First-principles data

| Crystal | Space group | System | Functional | Remark | Result |
|---|---|---|---|---|---|
| indium oxyhydroxide(100) | Pmn2_1, No. 31 | - | HSE06, as a correction to r2SCAN+rVV10 | - | HSE06 ionization potential 7.25 eV; electron affinity (EA) from the HSE06 hybrid functional 3.54 eV |
| ZnSi5P | P-3m1, No. 164 | - | r2SCAN+rVV10 | - | crystal density 2.85 g/cm3; E_hull (compound itself excluded from the hull) 40 meV per atom; cohesion energy 4.26 eV atom⁻¹ |
| Ba2Ga2Se5 | Pbca | - | r2SCAN+rVV10 | - | shear modulus 20 GPa; elastic modulus 51 GPa |
| NiB32As32 | P-43m, No. 215 | - | HSE | - | calculated bandgap 1.7 eV |
| RuInCd30Te24Se8 | Cmm2, No. 35 | - | r2SCAN+rVV10 | - | crystal density 5.76 g/cm3; E_hull (compound itself excluded from the hull) 52 meV per atom; cohesion energy 2.55 eV atom⁻¹; electronic DOS g(E_F) 0.01 per eV per atom |
| CdRu3 | P-3m1, No. 164 | - | r²SCAN | - | E_f 0.1 eV atom⁻¹ |
| HfCoSi | Pnma | (101) surface | r²SCAN | - | γ_surf 2.2 J m⁻² |
| Mo4Ti12N15 | Fmm2, No. 42 | - | r²SCAN | - | E_f -1.6 eV atom⁻¹ |
| Cd5Be2O7 | Cc | - | r²SCAN | - | volume per atom 13 A^3/atom |
| MoTiMgO6 | P3, No. 143 | - | r²SCAN | - | calculated bandgap 3.3 eV |
| TbLu3Fe4Si8 | Pm | - | r²SCAN | - | shear modulus 76 GPa; elastic modulus 192 GPa |
| AlCu3Rb2S4 | Ibam, No. 72 | - | HSE | - | calculated bandgap 3.0 eV |
| Mg15Te4Se11 | P21 | - | r²SCAN | - | volume per atom 28 A^3/atom |
| Be3GePN5 | C2 | (112) surface | r²SCAN | may be polar | γ_surf 2.9 J m⁻² |
| ZnRh4CsAs3 | P4/mmm, No. 123 | - | r2SCAN+rVV10 | - | crystal density 8.06 g/cm3; E_hull (compound itself excluded from the hull) 129 meV per atom; cohesion energy 4.39 eV atom⁻¹; electronic DOS g(E_F) 0.18 per eV per atom |
| Rb3LaIrO6 | C2 | - | r²SCAN | - | maximum local magnetic moment 1.17 μ_B; magnetization 0.00 T; energy change from FM to the most stable non-FM ordering -18 meV per magnetic atom |